We ran GGA-PBEsol on InGeS [P4/nmm] (on the lattice of YGeS) and found that its calculated VBM–CBM gap is 0.00 eV.

We ran EV93 on Ca<sub>2</sub>MgS<sub>3</sub> [Immm] and found that its calculated VBM–CBM gap is 3.12 eV.

When GaAlB<sub>3</sub>N<sub>5</sub> [R3m] (at 20 GPa) is calculated with DFT-LDA, the calculated VBM–CBM gap is 1.90 eV.

When ZnYSn2 [I4/mmm] is calculated with GGA-PBEsol, the calculated VBM–CBM gap is 0.00 eV.

When V<sub>2</sub>Ni<sub>2</sub>GeSi [P4mm] is calculated with r2SCAN-L, the calculated VBM–CBM gap is 0.00 eV.

We ran HSEsol on CoNi<sub>2</sub>Ga [P4/mmm] and found that its calculated VBM–CBM gap is 0.00 eV.

When ordered In<sub>0.6</sub>Al<sub>0.4</sub>As [R3m] (at 2 GPa) is calculated with r2SCANh, the calculated VBM–CBM gap is 1.35 eV.

We ran DFT-LDA on LiCrSe<sub>2</sub> [R3m] and found that its calculated VBM–CBM gap is 0.62 eV.